Formula  Space group  System  Method  Result
rocksalt zirconium mononitride  -  uniaxial [001] strain of -1.2%  HSEsol  average DOS within approximately ±0.2 eV of the Fermi level 0.268 states/eV per atom; ⟨v_F⟩ 12.30 10⁵ m/s; E(ε) − E(0) 3.452 meV atom⁻¹; uniaxial stress σ (positive in tension) -7.871 GPa
Nb3Mo3RuCu  Pmm2  -  r2SCAN  average DOS within approximately ±0.2 eV of the Fermi level 0.790 states/eV per atom